[LAK on r²SCAN geometries] amorphous InGaZnO4, Zn atom (bonded to 4 O; 3.54 Å from the defect) at an O vacancy (charge +2; the missing O was bonded to 1 Ga and 3 Zn; nearest metals Zn at 2.1 Å, Zn at 2.1 Å, Ga at 2.1 Å, Zn at 2.3 Å and Ga at 3.1 Å) (remark: such values missed their lab check; a learned potential made the glass; the sign means little, as η is near 1): ⁶⁷Zn C_Q = 14.7 MHz